## cubic InAl₃P₄ (space group P-43m, cubic), Ir replacing In, ordered alloy
r2SCAN results
distance from the Ir atom to its nearest neighbour, P (charge +2): 2.29 Å
displacement of the Ir atom from the lattice site (charge +2): 0.02 Å
distance from the Ir atom to its nearest neighbour, P (charge +1): 2.31 Å
displacement of the Ir atom from the lattice site (charge +1): 0.07 Å

## zinc-blende AlP (space group F-43m), Ir on Al's site
r2SCAN results
remark: this charge state isn't settled
distance from the Ir atom to its nearest neighbour, P (charge 0): 2.30 Å
displacement of the Ir atom from the lattice site (charge 0): 0.19 Å
distance from the Ir atom to its nearest neighbour, P (charge -1): 2.34 Å
displacement of the Ir atom from the lattice site (charge -1): 0.01 Å